First-principles data

PbFCl-type PrOCl (P4/nmm, No. 129); DFT (r2SCAN); 1D u_rms(Pr) at 298 K 0.073 Å; 1D u_rms(O) at 298 K 0.081 Å; 1D u_rms(Cl) at 298 K 0.108 Å